DFT results

HSE predicts that Co7Ge2PdSi2 in Pm (remark: doubtful: the cells may be in different spin or electronic states, so their differences needn't come from the stated change) has an electronic DOS in a window of about ±0.4 eV centered on the Fermi energy of 0.193 states/eV per atom, a spin polarization near the Fermi level of 11.63 % and a largest local magnetic moment (spin contribution) of 1.748 Bohr magnetons.

GAM gives the (11-20) surface plane of AsLaNZn in P63mc (10.0 Å film) an electronic DOS in a window of about ±0.2 eV centered on the Fermi energy of 0.833 states/eV per atom.

BEEF-vdW gives Cu2MgO8V2 in C2/m (remark: not the ground state) an electronic DOS in a window of about ±0.4 eV centered on the Fermi energy of 0.176 states/eV per atom, a spin polarization near the Fermi level of -59.00 % and a largest local magnetic moment (spin contribution) of 0.527 Bohr magnetons.

MACE-MPA-0 (machine-learned potential) gives Pd at the Co position (Pd_Co) in CoIrLa6 in R-3 (1 in 4) a substitution energy E_sub of -0.9 eV.

GGA-PBEsol predicts that Sn at the In position (Sn_In) (site 2 of 3) in AlAsIn3N3 in Pm (under +2.4% of biaxial strain in the (100) plane (on the ordered crystal's own axes), 16.7% Sn) has a length of lattice vector a of 5.805 Å, a unit-cell edge length b of 3.747 Å, a c lattice constant of 6.414 Å, an average of the 3 shortest interatomic distances from the doping site of 2.171 Å and an atomic volume change ΔΩ/Ω_0 of 0.549 %.

GGA-PBEsol predicts that the (100) surface plane of Ga3V in I4/mmm (7.4 Å film) has a workfunction of 4.6 eV.

rVV10 gives Sb at the Te position (Sb_Te) (site 4 of 5) in Pt5S2Se3Te5 in P3m1 (1 in 15) an electronic DOS in a window of about ±0.4 eV centered on the Fermi energy of 0.348 states/eV per atom.

HSE predicts that Ca4LuB3O10 in Cm has a length of lattice vector a of 8.047 Å, a unit-cell edge length b of 15.99 Å and a c lattice constant of 3.499 Å.

r²SCAN predicts that Al at the Zn position (Al_Zn) (next to 4 Ca and 4 Sr) in Ca3SrZn2 in P4mm (1 in 8) has a substitution energy E_sub of 0.1 eV.

HSE gives Ge2Rh5Si in Pbam an electronic DOS in a window of about ±0.4 eV centered on the Fermi energy of 0.386 states/eV per atom.

r²SCAN+rVV10 predicts that the (110) surface plane of Ni3SbSn2 in Cmcm (11.8 Å film) has an electronic DOS in a window of about ±0.2 eV centered on the Fermi energy of 0.544 states/eV per atom.

BEEF-vdW gives Na at the Sr position (Na_Sr) (next to 3 Au and 4 Cu) in AuCuSr2 in P21/m (1 in 16) an electronic DOS in a window of about ±0.4 eV centered on the Fermi energy of 0.513 states/eV per atom.

GGA-PBEsol gives P at the C position (P_C) in CMo4N4Ta in P3m1 (1 in 4) an electronic DOS in a window of about ±0.4 eV centered on the Fermi energy of 0.416 states/eV per atom.

HSE12s+SOC gives a slab model of the (100) surface of Ag2CuMg (about 10 Å thick ({110} on the underlying tetragonal axes), with Cd for the outermost Ag) a calculated energy gap of 0.0 eV.

HSE predicts that a neutral Cd vacancy defect (Vac_Cd) (next to 2 S and 2 Te) in Cd2Hg2STe3 in Pmm2 (32-atom cell, from the pure elements) (remark: doubtful: it includes the strain energy of another functional's geometry) has an E_f of 3.3 eV.

GGA-PBEsol predicts that Li substituting for Mg (9-fold site) in Mg4La3Sc in P4/mmm (12.5% Li) has an electronic DOS in a window of about ±0.4 eV centered on the Fermi energy of 1.058 states/eV per atom.

r²SCAN predicts that a neutral F vacancy in TaO2F in Imma (32-atom cell, from the pure elements) has an E_f of 6.2 eV.

r²SCAN gives neutral antisite Cu on the Si sublattice (Cu_Si) in BaCuSi in P213 (24-atom cell) an average outward relaxation of the first-neighbor shell around the defect of 0.141 Å and a maximum change in position of a host atom of 0.144 Å.

r²SCAN gives Re at the Al position (Re_Al) (4-fold site) in brownmillerite-type Al2Ca2O5 (1 in 8) a calculated energy separation between the highest filled and lowest empty states of 0.805 eV.

HISS gives NpOs2Si2 in I4/mmm an electronic DOS in a window of about ±0.2 eV centered on the Fermi energy of 0.369 states/eV per atom, a spin polarization near the Fermi level of 2.71 % and a largest local magnetic moment (spin contribution) of 3.706 Bohr magnetons.

GAM gives the (0001) surface of Sr3CoC3N3 in P63/m (5.3 Å film) a VBM depth below vacuum of 2.3 eV.

GGA-PBEsol gives the (110) surface of TiRuRhZn in P4mm (8.6 Å film) a surface formation energy of 2.3 J/m2.

r²SCAN gives IrPdPtAgO6 in R3 a mean atomic volume of 12 Å³/atom.

r²SCAN+D3(BJ) gives a two-dimensional crystal of PSe4Y in P-1 (2 layers) an average nearest-neighbour interatomic distance of 2.305 Å, a vertical height h between the lowest and highest atoms of 12.62 Å and a mean layer spacing of 7.120 Å.